Computed values

MACE-MPA-0 (machine-learned potential) run on Fe3C2 (I4/mmm), +1.5% (001) biaxial strain finished: energy relative to the unstrained cell = 4.107 meV/atom, mean in-plane stress, positive in tension = 4.668 GPa
MACE-MPA-0 (machine-learned potential) run on SnTiPb2O6 (Pmm2), uniaxial [100] strain of +0.5% finished: energy relative to the unstrained cell = 0.156 meV/atom, uniaxial stress, positive in tension = 0.734 GPa
PET-MAD-S 1.6+D3(BJ) (machine-learned potential) run on BiSb3SeTe5 (R3m), [1-100] axis strained by +3%, remaining dimensions unchanged finished: energy relative to the unstrained cell = 5.541 meV/atom, uniaxial stress, positive in tension = 1.766 GPa
PET-OMat-S (machine-learned potential) run on Sn2SiGeSe8, isolated sheet, under an in-plane biaxial strain of +4.8% finished: energy relative to the unstrained cell = 41.77 meV/atom, mean in-plane stress, positive in tension = 3.112 N/m
PET-OMat-S (machine-learned potential) run on SnPbSTe (R3m), +2.4% (0001) biaxial strain finished: energy relative to the unstrained cell = 6.111 meV/atom, mean in-plane stress, positive in tension = 1.357 GPa
PET-OMat-S (machine-learned potential) run on Pt8GeSi7 (Pm), -1.5% (010) biaxial strain finished: energy relative to the unstrained cell = 4.310 meV/atom, mean in-plane stress, positive in tension = -3.033 GPa
PET-MAD-S 1.6 (machine-learned potential) run on TiNiSi (F-43m), +1.6% uniaxial strain along [111], other dimensions held finished: energy relative to the unstrained cell = 3.187 meV/atom, uniaxial stress, positive in tension = 4.537 GPa
SevenNet-0 (machine-learned potential) run on cubic TaNaO3, +3% (001) biaxial strain finished: energy relative to the unstrained cell = 30.91 meV/atom, mean in-plane stress, positive in tension = 12.40 GPa
rev-vdW-DF2 run on SnGeBi2Te5 (R3m), -1.2% (0001) biaxial strain finished: energy relative to the unstrained cell = 2.086 meV/atom, mean in-plane stress, positive in tension = -0.822 GPa
PBE run on Mg2PBr (R3m), -3% (11-20) biaxial strain finished: energy relative to the unstrained cell = 6.000 meV/atom, mean in-plane stress, positive in tension = -1.152 GPa
PET-OMAD-S (machine-learned potential) run on YLaO3 (P-3m1), +2.25% shear deformation between [11-20] and [1-100] finished: energy relative to the unstrained cell = 1.030 meV/atom, shear stress = 1.001 GPa
PET-OMat-S (machine-learned potential) run on CuIr (P-6m2), +2.25% (0001) biaxial strain finished: energy relative to the unstrained cell = 19.20 meV/atom, mean in-plane stress, positive in tension = 9.643 GPa
MACE-MPA-0 (machine-learned potential) run on NbTaLi2O6 (C2), uniaxial [010] strain of +1.5% finished: energy relative to the unstrained cell = 1.346 meV/atom, uniaxial stress, positive in tension = 2.237 GPa
RPBE run on B2 RuSi, [001] axis strained by -4.5%, remaining dimensions unchanged finished: energy relative to the unstrained cell = 43.31 meV/atom, uniaxial stress, positive in tension = -25.53 GPa
PBEsol run on SiO2 (P1), -1% (001) biaxial strain finished: energy relative to the unstrained cell = 1.134 meV/atom, mean in-plane stress, positive in tension = -0.828 GPa
Stillinger-Weber (force field) run on ZnCdSSe (Pmm2), +1% (010) biaxial strain finished: energy relative to the unstrained cell = 1.990 meV/atom, mean in-plane stress, positive in tension = 1.342 GPa